WC run on Tl3AsSe3 [R3m, No. 160] finished: theoretical bandgap energy = 0.20 eV [experiment: band gap 1.3 eV]
AM05 run on Au2Ge [P6_3/mmc, No. 194] (remark: doubtful: it includes the strain energy of another functional's geometry) finished: ΔHf = 0.09 eV per atom
r2SCAN run on TaHf2ScO8 [I-4, No. 82] finished: D_calc = 9.027 g/cc, average nearest-neighbor distance = 1.997 Å, cell length a = 5.027 Å, cell length c = 10.35 Å, ⟨d⟩ from the Sc site to its 8 NNs = 2.246 Å
GW (G₀W₀@PBE) run on ZrHfS2Se2 [Cm, No. 8] finished: theoretical direct band gap = 1.170 eV